DFT results

| Crystal | Theory | Remark | Activation energy for migration of the Al–vacancy pair on Mo sites along [001] [eV] | Activation energy for migration of the Al–vacancy pair on Mo sites along [3-50] [eV] | Em^[001] (Al interstitial/interstitialcy) [eV] |
|---|---|---|---|---|---|
| Al diffusion along the Σ17 (530)[001] symmetric tilt grain boundary in bcc Mo | GGA-PBEsol | the same calculation in r2SCAN missed its lab check | 1.40 | 1.60 | 1.32 |